First-principles data

crystal	space group	system	theory	result
WTeO5	P21	-	DFT (r2SCAN)	calculated bandgap 2.68 eV
CuZn(CN)3	Ima2	-	DFT (r2SCAN)	electronic contribution to the dielectric constant 2.22; frequency of the softest optical mode at the Brillouin-zone center 7 cm-1; maximum phonon frequency ω_max at Γ (with NAC) 2289 cm-1
BaSr2 intermetallic	I4/mmm	-	linear response in PBEsol	electron-phonon coupling constant 0.21
MgAg4 intermetallic	I4/m	compare: elements	DFT-PBEsol	volume V from the PBE functional revised for solids (PBEsol) 16.91 Å^3/atom; PBEsol formation energy -0.142 eV atom⁻¹